{"formula": "ordered Sn0.25Ge0.75", "sg": "Cm", "case": "B on the Ge site (B_Ge) (site 10 of 12), 1 of 36 replaced", "xc": "r2SCAN meta-GGA", "unit-cell parameter a [angstrom]": 7.182, "b-axis lattice constant [angstrom]": 4.148, "lattice parameter c [angstrom]": 27.34, "avg. dopant–NN distance (4 neighbors) [angstrom]": 2.200, "relative change in volume per atom [%]": -2.010}
{"formula": "Fe2CoPt3", "sg": "P2/m", "xc": "PBEsol+DMFT", "max. long-lived d moment (PM state) [μ_B]": 2.708, "largest instantaneous d-shell magnetic moment [μ_B]": 2.900}
{"formula": "Ti2ZnSn", "sg": "I4/mmm", "case": "Ta on the Ti site (Ta_Ti), 1 of 18 replaced", "xc": "PET-OMat-S (machine-learned potential)", "ΔE_sub [eV]": 0.7}
{"formula": "In2PBi", "sg": "I-42d", "case": "neutral In vacancy defect (Vac_In), 32-atom supercell, referenced to the pure elements", "xc": "r2SCAN+SOC", "remark": "doubtful: it includes the strain energy of another functional's geometry", "ΔEf [eV]": 2.3}
{"formula": "MgZnSiGeP4", "sg": "I-4", "xc": "r2SCAN meta-GGA", "volume [Å³ per atom]": 20}
{"formula": "Sc3Ru2Cu", "sg": "P4/mmm", "xc": "r2SCAN+rVV10", "D(E) averaged from about 0.2 eV below to about 0.2 eV above EF [states/eV per atom]": 0.554}
{"formula": "Ba3Hf2VO9", "sg": "P-3m1", "case": "neutral Hf vacancy, 30-atom cell", "xc": "HISS", "total spin magnetic moment of the cell [μ_B]": 2, "maximum spin magnetic moment on a single atom [μ_B]": 0.648}
{"formula": "CaZn2Bi2", "sg": "P-3m1", "case": "(10-11) surface, 10.4 Å film", "xc": "r2SCAN meta-GGA", "ionization potential (IP) [eV]": 4.0}